Relaxed structures from a DFT study of these cases:
- an O vacancy with added 2 H near the interface of SiO2 on the polar faces of GaN
- an O vacancy near the interface of SiO2 on the polar faces of GaN

They can include metastable forms and reference structures, such as a clean host or a free molecule. Learned potentials proposed many of the starting structures, and made any amorphous part.

A periodic cell (Ga79H8N75O72Si33, charge +1, net moment 1 μB), relaxed in r2SCAN:
267
Lattice="11.4786 0 0 -0.4415 11.4701 0 0.483 -0.349 25.1699" pbc="T T T"
N 2.31 8.889 0.429
N 8.469 7.249 0.512
N 4.607 11.161 0.593
N 9.394 4.227 0.695
N 6.262 4.928 0.737
N 3.232 5.779 0.716
N 0.126 6.523 0.721
N 5.422 8.06 0.682
N 1.906 0.508 0.838
N 1.023 3.516 0.844
N 10.725 9.611 0.819
N 7.736 10.398 0.83
N 10.328 1.23 0.898
N 7.212 1.97 0.881
N 4.126 2.77 0.957
Ga 4.083 9.395 1.209
Ga 3.736 0.931 1.344
Ga 8.028 5.476 1.266
Ga 1.89 7.106 1.264
Ga 10.267 7.784 1.253
Ga 7.21 8.595 1.325
Ga 1.043 10.138 1.316
Ga 6.773 0.16 1.374
Ga 8.991 2.476 1.427
Ga 2.777 4.042 1.434
Ga 11.133 4.783 1.364
Ga 5.011 6.248 1.365
Ga 0.578 1.751 1.49
Ga 5.898 3.232 1.514
Ga 9.468 10.933 1.488
N 1.914 7.1 3.245
N 10.269 7.831 3.244
N 4.108 9.369 3.213
N 6.773 0.173 3.336
N 3.7 0.943 3.323
N 11.164 4.777 3.322
N 8.081 5.547 3.256
N 5.006 6.308 3.306
N 7.209 8.588 3.277
N 1.039 10.123 3.278
N 0.604 1.732 3.409
N 8.973 2.49 3.378
N 5.894 3.242 3.428
N 2.787 4.031 3.367
N 9.437 10.897 3.411
Ga 3.234 5.828 3.939
Ga 0.138 6.578 3.899
Ga 8.528 7.313 3.934
Ga 5.432 8.101 3.912
Ga 2.367 8.867 3.925
Ga 10.76 9.595 3.947
Ga 4.566 11.131 3.948
Ga 1.932 0.433 3.953
Ga 10.309 1.225 4.011
Ga 7.217 1.953 4.004
Ga 4.11 2.733 3.987
Ga 1.019 3.527 3.991
Ga 9.394 4.288 3.962
Ga 6.336 5.049 3.97
Ga 7.656 10.369 3.963
N 1.923 0.44 5.908
N 7.214 1.971 5.944
N 4.118 2.751 5.936
N 1.025 3.521 5.924
N 9.399 4.292 5.918
N 6.333 5.057 5.921
N 3.252 5.831 5.888
N 0.15 6.587 5.877
N 8.536 7.331 5.906
N 5.452 8.104 5.889
N 2.374 8.88 5.894
N 10.77 9.618 5.911
N 7.664 10.379 5.92
N 4.575 11.142 5.916
N 10.315 1.222 5.954
Ga 3.683 0.954 6.53
Ga 5.899 3.269 6.547
Ga 2.79 4.053 6.525
Ga 11.175 4.796 6.52
Ga 1.925 7.093 6.51
Ga 10.3 7.85 6.541
Ga 9.436 10.895 6.539
Ga 6.786 0.186 6.556
Ga 0.615 1.728 6.554
Ga 8.98 2.497 6.554
Ga 8.083 5.557 6.581
Ga 5.012 6.325 6.558
Ga 7.213 8.605 6.553
Ga 4.138 9.365 6.557
Ga 1.047 10.143 6.558
N 6.801 0.196 8.514
N 3.687 0.971 8.48
N 0.638 1.73 8.506
N 8.982 2.491 8.494
N 5.907 3.282 8.502
N 2.783 4.077 8.456
N 11.176 4.794 8.463
N 5.027 6.324 8.529
N 1.942 7.102 8.459
N 10.295 7.873 8.525
N 7.223 8.617 8.524
N 4.153 9.367 8.545
N 1.056 10.161 8.55
N 9.451 10.906 8.493
N 8.073 5.555 8.553
Ga 4.103 2.794 9.032
Ga 0.181 6.572 9.042
Ga 10.336 1.233 9.111
Ga 7.218 1.994 9.138
Ga 1.037 3.533 9.122
Ga 9.423 4.266 9.127
Ga 2.366 8.855 9.128
Ga 10.762 9.668 9.148
Ga 4.581 11.196 9.09
Ga 1.952 0.485 9.196
Ga 6.307 5.039 9.234
Ga 3.251 5.828 9.163
Ga 8.52 7.333 9.157
Ga 5.49 8.076 9.186
Ga 7.703 10.402 9.167
N 4.062 2.833 10.918
N 10.356 1.241 11.014
N 0.191 6.603 10.959
N 7.191 1.99 11.107
N 1.019 3.558 11.059
N 9.416 4.243 11.058
N 3.253 5.854 11.09
N 2.408 8.864 11.125
N 7.757 10.409 11.104
N 4.575 11.212 11.062
N 2.006 0.484 11.25
N 8.532 7.329 11.169
N 5.508 8.092 11.219
N 10.808 9.654 11.217
N 6.274 5.023 11.272
Ga 10.335 7.82 11.421
Ga 4.187 9.412 11.438
Ga 11.182 4.831 11.632
Ga 6.82 0.187 11.694
Ga 3.806 1.118 11.698
Ga 8.996 2.461 11.689
Ga 5.784 3.172 11.696
Ga 2.773 4.068 11.744
Ga 1.131 10.145 11.72
Ga 0.585 1.8 11.831
Ga 8.099 5.487 11.763
Ga 1.91 7.047 11.81
Ga 7.281 8.672 11.863
Ga 9.503 11.006 11.869
Ga 4.937 6.318 11.953
O 4.899 2.006 13.166
H 2.802 3.983 13.268
H 1.727 7.031 13.32
O 11.08 5.391 13.36
O 6.111 11.181 13.411
O 8.927 1.964 13.482
O 8.388 5.258 13.523
O 7.384 8.871 13.686
O 4.72 6.397 13.791
O 1.242 9.7 13.753
Si 9.568 0.617 14.053
H 0.347 9.731 14.122
Si 9.791 5.303 14.293
Si 6.916 10.229 14.424
Si 4.943 2.353 14.766
O 6.075 3.531 14.866
O 3.402 10.584 14.908
O 8.228 11.092 14.97
Si 3.874 6.568 15.147
O 3.043 7.988 15.051
Si 2.327 9.401 15.067
O 9.919 3.948 15.193
O 3.479 2.823 15.28
O 2.751 5.38 15.321
O 9.778 6.588 15.314
O 10.579 1.325 15.425
O 5.375 1.097 15.688
O 0.925 3.297 15.71
O 5.889 10.051 15.682
Si 2.447 3.898 15.906
Si 10.86 2.987 16.013
O 7.432 5.67 16.018
Si 4.61 11.007 15.954
H 10.699 0.644 16.117
Si 6.793 4.168 16.178
O 1.359 9.587 16.308
Si 8.605 6.756 16.41
O 4.755 6.653 16.542
O 8.248 8.348 16.581
O 7.85 3.096 16.768
O 10.39 9.954 16.869
O 5.607 4.312 17.279
O 4.043 10.763 17.444
O 10.322 2.905 17.542
O 2.595 3.972 17.49
Si 8.912 9.533 17.476
Si 0.367 9.599 17.575
O 7.915 10.788 17.693
Si 5.251 5.791 17.857
O 9.133 6.327 17.879
Si 8.757 2.977 18.109
O 0.432 8.165 18.317
O 0.805 10.82 18.546
O 6.6 6.264 18.676
O 8.451 1.622 18.906
Si 2.676 4.769 18.88
O 4.034 5.665 18.907
Si 4.695 -0.22 18.988
Si 7.84 0.133 19.022
O 1.399 5.753 19.042
O 9.324 9.088 18.979
O 6.252 0.162 19.12
O 8.394 4.21 19.099
Si 8.14 5.822 19.064
O 3.845 1.139 19.224
Si 0.937 7.216 19.556
O 2.71 3.587 19.959
O 3.825 10.029 19.972
Si 1.061 -0.208 20.119
O 2.239 7.912 20.204
Si 3.035 2.05 20.312
Si 9.332 9.993 20.344
O 7.969 10.854 20.343
O 1.589 1.286 20.425
O 10.525 11.084 20.429
O 8.586 6.491 20.456
O 11.205 7.005 20.623
Si 2.742 9.274 20.926
O 1.447 10.243 21.044
Si 9.753 7.253 21.291
O 9.478 8.844 21.442
O 3.975 2.192 21.611
O 5.335 0.048 22.32
O 3.206 8.882 22.428
Si 4.844 1.502 22.778
O 9.654 6.718 22.831
O 5.726 8.988 23.39
O 6.072 2.265 23.518
O 4.92 4.483 23.509
O 11.083 4.606 23.533
O 1.091 7.69 23.527
O 9.79 2.253 23.612
O 8.374 4.431 23.625
O 2.335 5.088 23.552
O 1.132 1.212 23.714
O 6.982 6.591 23.653
O 7.802 -0.226 23.778
O 4.292 6.935 23.797
Si 2.286 8.72 23.781
O 8.345 8.66 23.809
O 1.703 10.245 23.848
Ga 5.613 10.729 23.767
O 9.927 10.679 23.797
O 3.706 1.104 23.93
Ga 0.765 5.927 23.933
Si 8.535 7.074 23.947
Si 9.805 3.793 24.041
Ga 6.614 4.029 23.955
Ga 10.869 0.919 24.097
Si 3.786 5.412 24.089
Si 5.745 7.592 24.082
Si 8.462 10.196 24.228
Si 2.335 0.323 24.25
H 7.671 1.59 25.025
H 1.515 3.122 24.989
H 11.151 9.377 24.971
H 4.675 2.446 25.111

A periodic cell (Ga79H8N75O72Si33, charge +1, net moment 1 μB), relaxed in r2SCAN:
267
Lattice="11.4786 0 0 -0.4415 11.4701 0 0.483 -0.349 25.1699" pbc="T T T"
N 2.297 8.887 0.433
N 8.459 7.247 0.506
N 4.591 11.158 0.593
N 9.381 4.226 0.7
N 6.248 4.927 0.74
N 3.218 5.777 0.72
N 0.115 6.521 0.723
N 5.409 8.057 0.684
N 1.893 0.507 0.843
N 1.011 3.515 0.849
N 10.713 9.609 0.82
N 7.723 10.393 0.828
N 10.315 1.228 0.901
N 7.197 1.969 0.884
N 4.112 2.769 0.962
Ga 4.07 9.393 1.21
Ga 3.723 0.929 1.344
Ga 8.014 5.477 1.262
Ga 1.877 7.105 1.266
Ga 10.254 7.782 1.25
Ga 7.198 8.59 1.319
Ga 1.031 10.136 1.316
Ga 6.759 0.156 1.367
Ga 8.977 2.474 1.425
Ga 2.763 4.041 1.44
Ga 11.121 4.782 1.365
Ga 4.996 6.247 1.366
Ga 0.565 1.749 1.492
Ga 5.883 3.232 1.516
Ga 9.454 10.93 1.485
N 10.257 7.828 3.244
N 4.093 9.366 3.218
N 6.756 0.169 3.331
N 3.686 0.941 3.326
N 11.153 4.774 3.325
N 8.065 5.547 3.255
N 4.989 6.305 3.31
N 1.901 7.098 3.251
N 7.194 8.582 3.274
N 1.028 10.12 3.28
N 0.59 1.729 3.414
N 8.957 2.487 3.379
N 5.876 3.241 3.431
N 2.772 4.028 3.375
N 9.423 10.892 3.411
Ga 3.219 5.825 3.946
Ga 0.125 6.577 3.902
Ga 8.516 7.312 3.932
Ga 5.417 8.098 3.912
Ga 2.351 8.865 3.931
Ga 10.75 9.59 3.945
Ga 4.55 11.128 3.949
Ga 1.919 0.429 3.954
Ga 10.294 1.22 4.006
Ga 7.198 1.948 3.993
Ga 4.094 2.729 3.993
Ga 1.004 3.523 3.997
Ga 9.38 4.289 3.955
Ga 6.321 5.048 3.969
Ga 7.639 10.363 3.953
N 1.909 0.438 5.911
N 7.192 1.965 5.932
N 4.099 2.745 5.949
N 1.008 3.514 5.936
N 9.384 4.296 5.911
N 6.317 5.058 5.922
N 3.235 5.825 5.9
N 0.138 6.584 5.883
N 8.525 7.332 5.906
N 5.435 8.097 5.892
N 2.356 8.877 5.905
N 10.765 9.613 5.908
N 7.642 10.371 5.91
N 4.556 11.139 5.921
N 10.297 1.216 5.953
Ga 3.663 0.945 6.545
Ga 8.955 2.501 6.523
Ga 5.886 3.268 6.538
Ga 2.772 4.048 6.535
Ga 11.159 4.797 6.52
Ga 1.909 7.091 6.523
Ga 10.289 7.85 6.546
Ga 9.418 10.876 6.516
Ga 6.771 0.18 6.55
Ga 0.601 1.715 6.555
Ga 8.069 5.561 6.577
Ga 4.995 6.321 6.564
Ga 7.197 8.599 6.552
Ga 4.122 9.358 6.561
Ga 1.035 10.146 6.575
N 6.79 0.19 8.51
N 3.664 0.959 8.505
N 0.604 1.706 8.52
N 8.947 2.501 8.457
N 5.897 3.284 8.493
N 2.76 4.063 8.479
N 11.16 4.794 8.466
N 5.004 6.315 8.544
N 1.928 7.097 8.477
N 10.289 7.879 8.529
N 7.206 8.605 8.525
N 4.138 9.357 8.543
N 9.429 10.876 8.462
N 8.06 5.561 8.551
N 1.051 10.18 8.567
Ga 10.271 1.21 9.009
Ga 4.104 2.781 9.017
Ga 7.199 1.99 9.124
Ga 0.995 3.507 9.11
Ga 9.403 4.264 9.11
Ga 0.163 6.575 9.057
Ga 4.572 11.178 9.089
Ga 6.3 5.039 9.234
Ga 3.231 5.823 9.172
Ga 8.517 7.337 9.163
Ga 5.473 8.073 9.191
Ga 2.346 8.861 9.151
Ga 10.764 9.679 9.17
Ga 7.691 10.387 9.161
Ga 1.93 0.494 9.269
N 10.161 1.194 10.912
N 4.098 2.814 10.909
N 0.995 3.557 11.04
N 9.407 4.239 11.039
N 0.171 6.609 10.979
N 7.171 1.983 11.096
N 3.249 5.832 11.143
N 2.392 8.857 11.114
N 7.768 10.393 11.097
N 4.61 11.173 11.059
H 11.066 1.583 11.156
N 8.538 7.338 11.177
N 5.5 8.083 11.222
N 10.83 9.684 11.206
N 6.285 5.027 11.275
N 2.061 0.514 11.362
Ga 10.34 7.864 11.438
Ga 4.161 9.386 11.46
Ga 2.793 4.046 11.608
Ga 11.162 4.835 11.62
Ga 6.845 0.167 11.687
Ga 3.905 1.081 11.72
Ga 8.936 2.49 11.695
Ga 5.806 3.184 11.708
Ga 8.112 5.502 11.765
Ga 1.887 7.071 11.844
Ga 7.272 8.669 11.867
Ga 1.148 10.137 11.915
Ga 9.511 10.971 11.89
Ga 4.96 6.322 11.973
Ga 1.216 2.054 12.336
H 2.463 3.185 13.059
O 4.935 2.029 13.165
H 1.712 6.97 13.346
O 11.14 5.252 13.381
O 6.148 11.234 13.418
O 8.987 1.982 13.473
O 8.44 5.214 13.508
O 7.359 8.886 13.682
O 1.308 9.702 13.675
O 4.741 6.351 13.793
Si 9.587 0.614 14.046
Si 9.834 5.249 14.3
Si 6.917 10.25 14.432
Si 4.976 2.356 14.778
O 6.119 3.523 14.86
Si 2.27 9.43 14.935
O 3.407 10.604 14.909
O 3.07 8.018 14.983
O 8.249 11.094 14.961
Si 3.853 6.599 15.123
O 3.505 2.867 15.235
O 9.931 3.912 15.226
O 2.731 5.383 15.234
O 9.82 6.552 15.293
O 10.629 1.295 15.397
O 5.371 1.102 15.705
O 0.951 3.274 15.714
O 5.897 10.074 15.684
Si 2.463 3.922 15.886
H 10.808 0.582 16.048
Si 10.888 2.951 16.028
O 7.462 5.676 15.997
Si 4.588 11.001 15.958
Si 6.825 4.175 16.174
O 1.422 9.556 16.292
Si 8.65 6.753 16.389
O 4.727 6.641 16.529
O 8.312 8.35 16.548
O 7.872 3.098 16.773
O 10.429 9.991 16.892
O 5.628 4.321 17.262
O 2.635 4.026 17.46
Si 8.955 9.535 17.466
Si 0.43 9.604 17.535
O 4.058 10.764 17.46
O 10.346 2.861 17.552
O 7.944 10.782 17.688
Si 5.265 5.799 17.838
O 9.164 6.318 17.861
Si 8.776 2.966 18.114
O 0.444 8.181 18.32
O 0.877 10.817 18.526
O 6.626 6.27 18.644
O 8.457 1.618 18.912
Si 2.705 4.789 18.872
O 4.069 5.673 18.916
Si 4.719 -0.229 18.998
Si 7.863 0.12 19.018
O 1.426 5.767 19.038
Si 8.162 5.824 19.043
O 9.322 9.057 18.97
O 6.277 0.145 19.131
O 8.422 4.211 19.093
O 3.879 1.137 19.244
Si 0.949 7.229 19.549
O 2.731 3.587 19.928
O 3.853 10.023 19.988
Si 1.091 -0.209 20.086
O 2.244 7.921 20.218
Si 3.044 2.053 20.304
Si 9.357 9.978 20.322
O 7.999 10.846 20.34
O 1.595 1.295 20.398
O 8.598 6.494 20.44
O 10.554 11.066 20.381
O 11.218 6.994 20.617
Si 2.754 9.283 20.932
O 1.473 10.269 21.047
Si 9.765 7.251 21.279
O 9.506 8.843 21.437
O 3.954 2.206 21.626
O 5.322 0.054 22.32
O 3.202 8.89 22.442
Si 4.829 1.506 22.782
O 9.648 6.713 22.822
O 5.72 8.987 23.394
O 6.058 2.264 23.529
O 4.907 4.481 23.515
O 11.073 4.601 23.539
O 1.079 7.689 23.53
O 9.774 2.251 23.619
O 8.363 4.433 23.631
O 2.323 5.085 23.557
O 1.12 1.217 23.723
O 6.972 6.59 23.652
O 7.788 -0.227 23.784
O 4.281 6.933 23.801
Si 2.272 8.722 23.783
O 8.339 8.659 23.8
Ga 5.598 10.729 23.762
O 9.915 10.68 23.8
O 3.696 1.098 23.938
Ga 0.753 5.927 23.931
Si 8.528 7.072 23.936
O 1.68 10.242 23.857
Si 9.793 3.792 24.044
Ga 6.602 4.028 23.955
Ga 10.857 0.919 24.097
Si 3.773 5.411 24.092
Si 5.735 7.589 24.082
Si 8.45 10.194 24.224
Si 2.321 0.321 24.253
H 7.654 1.591 25.027
H 1.504 3.12 24.994
H 11.141 9.375 24.972
H 4.66 2.447 25.116

A periodic cell (Ga79H8N75O72Si33, charge +1, net moment 1 μB), relaxed in r2SCAN:
267
Lattice="11.4786 0 0 -0.4415 11.4701 0 0.483 -0.349 25.1699" pbc="T T T"
N 2.304 8.878 0.439
N 8.461 7.234 0.525
N 4.601 11.143 0.604
N 9.384 4.212 0.703
N 6.253 4.912 0.746
N 3.226 5.765 0.721
N 0.119 6.512 0.723
N 5.416 8.046 0.693
N 1.894 0.489 0.847
N 10.713 9.596 0.829
N 7.728 10.387 0.844
N 10.321 1.216 0.908
N 7.203 1.954 0.896
N 1.014 3.499 0.85
N 4.116 2.752 0.964
Ga 4.076 9.38 1.223
Ga 3.725 0.913 1.35
Ga 8.018 5.461 1.274
Ga 1.883 7.093 1.27
Ga 10.258 7.769 1.262
Ga 7.202 8.583 1.336
Ga 1.032 10.12 1.325
Ga 6.764 0.144 1.389
Ga 8.983 2.46 1.438
Ga 2.768 4.027 1.435
Ga 11.126 4.77 1.365
Ga 5.003 6.235 1.373
Ga 0.57 1.734 1.502
Ga 5.886 3.216 1.524
Ga 9.46 10.92 1.502
N 4.095 9.353 3.226
N 3.686 0.922 3.332
N 11.153 4.762 3.323
N 8.066 5.533 3.262
N 4.995 6.294 3.314
N 1.902 7.086 3.253
N 10.256 7.816 3.253
N 7.197 8.575 3.29
N 1.024 10.105 3.286
N 6.761 0.154 3.351
N 0.592 1.713 3.423
N 8.96 2.472 3.391
N 5.878 3.225 3.438
N 2.776 4.014 3.368
N 9.425 10.882 3.425
Ga 3.223 5.811 3.94
Ga 0.124 6.564 3.906
Ga 8.514 7.299 3.943
Ga 5.42 8.088 3.924
Ga 2.351 8.855 3.936
Ga 1.92 0.409 3.967
Ga 10.297 1.206 4.028
Ga 7.2 1.934 4.01
Ga 4.092 2.713 3.994
Ga 1.008 3.513 3.991
Ga 9.381 4.276 3.961
Ga 6.322 5.033 3.976
Ga 10.747 9.579 3.958
Ga 7.646 10.352 3.982
Ga 4.552 11.114 3.962
N 1.905 0.41 5.924
N 4.091 2.726 5.944
N 1.011 3.507 5.923
N 9.38 4.283 5.914
N 6.315 5.039 5.926
N 3.24 5.81 5.887
N 0.132 6.572 5.883
N 8.517 7.318 5.914
N 5.439 8.092 5.903
N 2.353 8.873 5.905
N 10.751 9.602 5.918
N 7.656 10.363 5.945
N 4.56 11.125 5.931
N 10.301 1.204 5.979
N 7.189 1.949 5.95
Ga 3.661 0.928 6.55
Ga 8.953 2.491 6.535
Ga 5.87 3.251 6.544
Ga 2.771 4.037 6.532
Ga 11.158 4.777 6.517
Ga 1.916 7.078 6.501
Ga 6.77 0.163 6.572
Ga 0.616 1.715 6.552
Ga 8.063 5.547 6.585
Ga 4.996 6.311 6.56
Ga 10.279 7.84 6.553
Ga 7.2 8.589 6.578
Ga 4.118 9.347 6.572
Ga 1.014 10.119 6.598
Ga 9.431 10.868 6.57
N 1.941 7.086 8.433
N 6.787 0.167 8.536
N 3.654 0.932 8.502
N 0.646 1.722 8.506
N 8.944 2.495 8.472
N 5.866 3.26 8.496
N 2.759 4.058 8.468
N 11.153 4.768 8.459
N 5.011 6.313 8.53
N 10.269 7.862 8.523
N 9.458 10.891 8.543
N 8.045 5.546 8.556
N 7.217 8.604 8.558
N 4.13 9.347 8.557
N 0.996 10.126 8.597
Ga 10.328 1.259 9.007
Ga 4.066 2.76 9.043
Ga 0.17 6.57 8.993
Ga 7.183 1.98 9.115
Ga 1.017 3.523 9.14
Ga 9.393 4.266 9.113
Ga 2.331 8.833 9.147
Ga 4.558 11.167 9.11
Ga 1.917 0.436 9.242
Ga 6.276 5.016 9.223
Ga 3.234 5.814 9.159
Ga 8.526 7.315 9.195
Ga 5.471 8.064 9.188
Ga 7.709 10.39 9.195
Ga 10.719 9.607 9.287
N 10.337 1.383 10.928
N 4.006 2.782 10.929
N 0.243 6.56 10.859
H 10.001 0.439 11.079
N 7.143 1.976 11.075
N 0.973 3.531 11.113
N 9.378 4.254 11.062
N 3.256 5.814 11.084
N 2.369 8.829 11.109
N 7.765 10.389 11.147
N 4.555 11.177 11.09
N 6.227 4.975 11.245
N 8.519 7.285 11.191
N 5.482 8.075 11.248
N 1.95 0.418 11.282
N 10.737 9.491 11.411
Ga 4.126 9.378 11.455
Ga 11.152 4.863 11.564
Ga 6.808 0.176 11.673
Ga 3.756 1.065 11.722
Ga 8.914 2.495 11.657
Ga 5.727 3.136 11.695
Ga 10.371 7.571 11.701
Ga 2.753 4.048 11.757
Ga 8.021 5.47 11.755
Ga 1.911 7.021 11.782
Ga 7.254 8.62 11.807
Ga 0.579 1.749 11.861
Ga 1.092 10.06 11.93
Ga 4.923 6.278 11.956
Ga 9.357 10.453 12.422
O 10.659 6.013 13.055
O 4.884 1.984 13.175
H 2.788 3.963 13.282
H 1.701 6.903 13.287
O 8.824 1.914 13.395
O 6.148 11.247 13.42
O 8.192 5.281 13.546
O 7.721 9.135 13.621
O 1.329 9.7 13.699
O 4.836 6.385 13.791
Si 9.688 0.81 14.146
Si 9.632 5.492 14.211
Si 6.923 10.311 14.425
Si 4.956 2.343 14.775
O 6.066 3.547 14.834
O 10.142 4.102 14.845
O 3.148 8.034 14.913
Si 2.308 9.418 14.933
O 3.431 10.612 14.92
O 8.602 -0.155 15.133
Si 3.935 6.626 15.113
O 10.629 1.505 15.271
O 3.525 2.834 15.328
O 2.839 5.418 15.289
O 9.667 6.691 15.305
O 0.998 3.389 15.584
O 5.431 1.092 15.697
O 5.93 10.054 15.667
Si 10.919 3.052 15.792
Si 2.492 3.951 15.885
O 7.38 5.738 16.023
Si 4.607 11.004 15.958
Si 6.767 4.219 16.132
H 8.566 -0.109 16.159
O 1.51 9.471 16.322
Si 8.536 6.818 16.435
O 4.798 6.717 16.529
O 7.893 3.184 16.649
O 8.177 8.408 16.617
O 10.477 9.765 16.851
O 10.357 3.152 17.329
O 5.608 4.347 17.261
O 2.559 4.053 17.473
Si 0.481 9.522 17.53
Si 9.023 9.484 17.495
O 4.125 10.743 17.468
O 8.11 10.864 17.596
Si 5.268 5.837 17.838
O 9.128 6.402 17.876
Si 8.844 3.091 17.966
O 0.494 8.124 18.353
O 0.869 10.764 18.508
O 8.577 1.698 18.733
O 6.614 6.292 18.68
Si 7.978 0.225 18.946
Si 2.714 4.793 18.885
O 4.048 5.724 18.882
Si 4.824 -0.245 19.001
O 6.392 0.168 19.027
O 8.424 4.249 19.025
O 9.319 9.087 19.018
Si 8.156 5.856 19.062
O 1.436 5.741 19.179
O 3.979 1.107 19.276
Si 0.99 7.229 19.621
O 2.856 3.583 19.919
O 3.998 9.992 19.995
Si 1.162 -0.207 20.056
O 1.632 1.32 20.3
Si 3.104 2.041 20.291
O 2.289 7.951 20.251
O 8.102 10.977 20.276
Si 9.401 10.02 20.36
O 10.648 11.034 20.445
O 8.62 6.498 20.46
O 11.235 7.066 20.677
Si 2.855 9.305 20.942
O 1.625 10.353 21.023
Si 9.765 7.279 21.313
O 9.45 8.869 21.465
O 3.953 2.173 21.652
O 5.357 0.04 22.322
O 3.248 8.913 22.467
Si 4.841 1.48 22.798
O 9.655 6.724 22.845
O 5.743 8.974 23.399
O 6.059 2.249 23.548
O 4.921 4.478 23.511
O 11.075 4.598 23.542
O 1.116 7.668 23.514
O 9.789 2.24 23.617
O 8.367 4.417 23.63
O 2.333 5.066 23.56
O 1.132 1.203 23.723
O 6.981 6.579 23.665
O 7.799 -0.236 23.79
O 4.288 6.925 23.805
Si 2.292 8.713 23.788
O 8.343 8.651 23.831
Ga 5.61 10.713 23.78
O 9.921 10.67 23.807
O 3.713 1.049 23.948
Ga 0.766 5.914 23.934
O 1.664 10.221 23.86
Si 9.799 3.78 24.047
Ga 6.608 4.016 23.966
Si 8.532 7.065 23.961
Ga 10.868 0.909 24.107
Si 3.783 5.4 24.094
Si 5.743 7.579 24.092
Si 8.458 10.187 24.243
Si 2.323 0.297 24.258
H 7.66 1.572 25.04
H 1.505 3.099 24.996
H 11.141 9.366 24.982
H 4.673 2.427 25.118
